DFT results

rVV10 predicts that SbAs$_3$S$_2$Se$_4$ (Cm, #8) (remark: doubtful: the cell and its end members may not have kept one structure) has an alloy formation enthalpy from the R-3m parent compounds Sb$_2$SSe$_2$ and As$_2$SSe$_2$ of 8.360 meV/atom.